First-principles data

When Ruddlesden-Popper ZrBa<sub>2</sub>O<sub>4</sub> is calculated with r²SCAN, the hydrogenic acceptor level depth E<sub>A</sub> − E<sub>V</sub> is 65.1 meV, the hydrogenic acceptor radius is 3.5 Å and the static permittivity ε<sub>s</sub> in the screened Coulomb potential of a point charge is 34.0.
When ZnBiO<sub>3</sub> (R3) is calculated with r²SCAN, the hydrogenic acceptor level depth E<sub>A</sub> − E<sub>V</sub> is 97.7 meV, the hydrogenic acceptor radius is 2.8 Å, the ionisation energy of a hydrogen-like donor is 31.1 meV, the a<sub>B</sub>* of a hydrogen-like donor is 8.3 Å and the static permittivity ε<sub>s</sub> in the screened Coulomb potential of a point charge is 27.4.
We ran r²SCAN on MgGa2S4 (Imma) and found that its hydrogenic acceptor level depth E<sub>A</sub> − E<sub>V</sub> is 84.3 meV, its hydrogenic acceptor radius is 5.3 Å, its ionisation energy of a hydrogen-like donor is 10.1 meV, its a<sub>B</sub>* of a hydrogen-like donor is 46.6 Å and its static permittivity ε<sub>s</sub> in the screened Coulomb potential of a point charge is 15.3.
We ran r2SCAN+rVV10 on BiGeTe<sub>3</sub> (R-3) and found that its hydrogenic acceptor level depth E<sub>A</sub> − E<sub>V</sub> is 16.9 meV, its hydrogenic acceptor radius is 15.1 Å, its ionisation energy of a hydrogen-like donor is 3.0 meV, its a<sub>B</sub>* of a hydrogen-like donor is 95.3 Å and its static permittivity ε<sub>s</sub> in the screened Coulomb potential of a point charge is 25.5.
When OsSi<sub>2</sub> (Cmce) is calculated with r²SCAN, the hydrogenic acceptor level depth E<sub>A</sub> − E<sub>V</sub> is 8.2 meV, the hydrogenic acceptor radius is 28.9 Å and the static permittivity ε<sub>s</sub> in the screened Coulomb potential of a point charge is 30.2.
When Bi<sub>4</sub>Cs<sub>2</sub>Se<sub>7</sub> (P2<sub>1</sub>/m) is calculated with r2SCAN+rVV10, the hydrogenic acceptor level depth E<sub>A</sub> − E<sub>V</sub> is 12.0 meV, the hydrogenic acceptor radius is 17.5 Å, the ionisation energy of a hydrogen-like donor is 5.9 meV, the a<sub>B</sub>* of a hydrogen-like donor is 39.3 Å and the static permittivity ε<sub>s</sub> in the screened Coulomb potential of a point charge is 32.3.
We ran r2SCAN+rVV10 on tungstenite (WS<sub>2</sub>) (P6<sub>3</sub>/mmc) and found that its hydrogenic acceptor level depth E<sub>A</sub> − E<sub>V</sub> is 91.2 meV, its hydrogenic acceptor radius is 8.0 Å, its ionisation energy of a hydrogen-like donor is 73.6 meV, its a<sub>B</sub>* of a hydrogen-like donor is 9.8 Å and its static permittivity ε<sub>s</sub> in the screened Coulomb potential of a point charge is 10.0.
We ran r²SCAN on HfZnN<sub>2</sub> (P3m1) and found that its hydrogenic acceptor level depth E<sub>A</sub> − E<sub>V</sub> is 12.6 meV, its hydrogenic acceptor radius is 19.3 Å, its ionisation energy of a hydrogen-like donor is 26.9 meV, its a<sub>B</sub>* of a hydrogen-like donor is 8.5 Å and its static permittivity ε<sub>s</sub> in the screened Coulomb potential of a point charge is 30.6.
We ran r2SCAN+rVV10 on GeSbTe3 (R-3) and found that its hydrogenic acceptor level depth E<sub>A</sub> − E<sub>V</sub> is 9.0 meV, its hydrogenic acceptor radius is 22.0 Å, its ionisation energy of a hydrogen-like donor is 1.4 meV, its a<sub>B</sub>* of a hydrogen-like donor is 153.6 Å and its static permittivity ε<sub>s</sub> in the screened Coulomb potential of a point charge is 34.1.